First-principles data

| Formula | System | Functional | Remark | Shortest distance from the molecule's C to the surface's W [Å] | Height of the precursor's Mo above the undisturbed layer's top heavy atom [Å] | Net Bader charge of the adsorbed molecule [e] |
|---|---|---|---|---|---|---|
| bare (110) face of tungsten | Mo(CO)6 adsorbed on a full inhibitor layer of 1,3-dimethylimidazol-2-ylidene (bound by IMe → C5H7N2* + ½ H2; 3.4 per nm²), less one molecule per cell,, 1.48 nm² periodic slab model | r2SCAN+rVV10 | the adsorbed molecule has taken so much charge that it has all but reacted | 1.97 | -1.7 | -4.07 |